Calculated properties

single I atom on CoSi(100) (Co/Si termination) with 20.5 preadsorbed Co per nm², 1.17 nm² cell
functional: rev-vdW-DF2
total net Bader charge summed over the adsorbate atoms: -0.23 e
adsorption-induced work function shift Δφ: -0.21 eV
highest unscaled harmonic adsorbate frequency ω_max: 102 cm^-1

atomic Al adsorbed on Al/Rh-terminated RhAl(110) precovered with 5.9 Al(CH3) per nm², 1.01 nm² cell
functional: rev-vdW-DF2
total net Bader charge summed over the adsorbate atoms: 0.58 e
adsorption-induced work function shift Δφ: 0.14 eV
highest unscaled harmonic adsorbate frequency ω_max: 267 cm^-1

RhCl on Si-terminated MnP-type RhSi(011) (cell axes b < a < c) pre-covered with 3.8 Cl/nm², 1.58 nm² cell
functional: rev-vdW-DF2
total net Bader charge summed over the adsorbate atoms: -0.87 e
adsorption-induced work function shift Δφ: 0.07 eV
highest unscaled harmonic adsorbate frequency ω_max: 327 cm^-1

SiH3SiH2SiH2 adsorbed on Ru/Si-terminated CsCl-type RuSi(110) precovered with 6.2 CO per nm², 0.97 nm² cell
functional: rev-vdW-DF2
total net Bader charge summed over the adsorbate atoms: 0.16 e
adsorption-induced work function shift Δφ: -0.44 eV
highest unscaled harmonic adsorbate frequency ω_max: 2185 cm^-1

NH2 adsorbed on silicon (100)-(2×1) terminated with one Br per dimer atom, coverage 0.85 per nm², intact
functional: r²SCAN+rVV10
remark: at best metastable, as a reacted form is lower in r2SCAN+rVV10; a bond of the surface opens
q_ads (Bader, net): -0.77 e
VL shift upon adsorption: -0.15 eV
absolute value of the Hirshfeld magnetic moment on the adsorbate: 0.00 μB

CH3 on Ru(0001) with 0.6 p-cymene nm⁻² preadsorbed, 1.59 nm² cell, cymene: p-cymene
functional: rev-vdW-DF2
total net Bader charge summed over the adsorbate atoms: -0.32 e
adsorption-induced work function shift Δφ: -0.14 eV
highest unscaled harmonic adsorbate frequency ω_max: 2758 cm^-1

SiH4 adsorbed on Si-terminated CoSi2(111) with 2.7 Cp groups per nm² adsorbed beforehand, 1.49 nm² cell
functional: rev-vdW-DF2
remark: the search may have missed a lower arrangement of the layer
total net Bader charge summed over the adsorbate atoms: 0.00 e
adsorption-induced work function shift Δφ: -0.01 eV
highest unscaled harmonic adsorbate frequency ω_max: 2180 cm^-1

Rh(acac)(cod) adsorbed on Rh(211) precovered with 5.6 CH3 per nm², 1.78 nm² cell, acac: acetylacetonate, cod: 1,5-cyclooctadiene
functional: rev-vdW-DF2
total net Bader charge summed over the adsorbate atoms: -0.47 e
adsorption-induced work function shift Δφ: -0.49 eV
highest unscaled harmonic adsorbate frequency ω_max: 3094 cm^-1